First-principles data

HSE06 predicts that Mo3Pt2NiSi3 (P3m1, no. 156) has an average volume per atom of 16.0 Å3/atom.